Formula; Space group; Case; Functional; Remark; Result
Ru₂Te₃; #148; -; DFT-r2SCAN; -; "density of states within about 0.4 eV of the Fermi energy 0.703 states/eV per atom; second-order elastic constant C11 110.3 GPa; second-order elastic constant C12 81.45 GPa; second-order elastic constant C13 42.84 GPa; second-order elastic constant C33 109.0 GPa; second-order elastic constant C44 16.43 GPa"
Zn2Al3; P-3m1; neutral Zn-on-Al antisite (next to 6 Al and 6 Zn), 35-atom cell, Al-rich; PET-MAD-S 1.6 (machine-learned potential); -; energy of formation -0.12 eV
FrCdCl₃; #221; substitutional Li impurity at the Cd site, 1/8 substitution; SCAN+rVV10; doubtful: it includes the strain energy of another functional's geometry; substitutional energy 0.59 eV
ScSb₃Se₄Te₂; -; two-dimensional structure; DFT-r2SCAN; doubtful; electron affinity (EA) 4.77 eV
potassium hexafluoroplatinate(V); -; thin film exposing the (11-20) face, approximately 7 Å thick, with Cl on the outermost F sites; TASK; -; workfunction 7.36 eV
UNi₂In(110); #225; 6.8 Å thick film; PET-OMat-S (machine-learned potential); -; γ_surf 1.21 J/m2
lanthanum tantalate; #36; -; rev-vdW-DF2; -; "calculated largest gap near E_F 3.482 eV; calculated electronic gap between occupied and empty levels 3.482 eV"
MgYPd; #62; -; DFT-PBEsol; without LO-TO splitting; highest optical phonon frequency at Γ 271 cm^-1
Zr₂Ti₂VN₅; #166; substitutional Na impurity at the Zr site, 1/8 substitution; DFT-PBEsol; doubtful: the cells may differ in a second way, such as a distortion that only some of them made, so their differences needn't come from the stated change; substitutional energy 2.37 eV
BaCoO₂(10-10); #152; 11.5 Å thick film; DFT-r2SCAN; doubtful: the cell isn't fully relaxed; ionization potential (IP) 2.90 eV
Ca3SiO; Imma; Zr substituting for Ca (10-fold site), 1 in 18; DFT-HSE06; doubtful: it includes the strain energy of another functional's geometry; substitutional energy 1.82 eV
TaNi₇As₂; #139; neutral missing Ta atom, periodic cell with 50 atoms; PBEsol+DMFT; -; "largest paramagnetic-state d-shell local moment at long times 0.110 μB; largest instantaneous d-electron local moment 1.032 μB"